[DFT (PBE)] Cu3OsHf4 in I41/amd: formation energy from the elements = -0.27 eV atom⁻¹